Calculated properties

triclinic Ga7NiSi8O28 [No. 1] was studied in PBE0 (remark: the magnetic order is undecided), where its magnetic moment equals 0.07 μ_B/atom.

Within r2SCAN meta-GGA, melilite-type CoCa2Si2O7 is found to have a magnetic moment of 0.00 μ_B/atom.

Within r2SCAN meta-GGA, hexagonal AuPrGe [No. 186] (remark: 4f moments left out) is found to have a magnetic moment of 0.00 μ_B/atom.

Within HSE06 hybrid DFT, ilmenite-type MgGeO3 is found to have a magnetic moment of 0.00 μ_B/atom.

Within r2SCAN+rVV10, trigonal SnGeTe3 [No. 162] is found to have a magnetic moment of 0.00 μ_B/atom.

TcIr2 [Cmcm] was studied in r2SCAN meta-GGA, where its magnetic moment equals 0.00 μ_B/atom.

Within HSE06 hybrid DFT, trigonal SrLi2SiO4 [No. 152] is found to have a magnetic moment of 0.00 μ_B/atom.

Within r2SCAN+rVV10, matlockite-type BaIF [P4/nmm] is found to have a magnetic moment of 0.00 μ_B/atom.

Within DFT (PBEsol), hexagonal Bi3CuZr5 [No. 193] is found to have a magnetic moment of 0.00 μ_B/atom.

Within r2SCAN meta-GGA, NaAlSe2 [I-42d] is found to have a magnetic moment of 0.00 μ_B/atom.

rhombohedral CuTbO2 [No. 166] was studied in r2SCAN meta-GGA (remark: 4f moments left out), where its magnetic moment equals 0.00 μ_B/atom.

orthorhombic Tl5Gd3 [No. 63] was studied in r2SCAN meta-GGA, where its magnetic moment equals 0.00 μ_B/atom.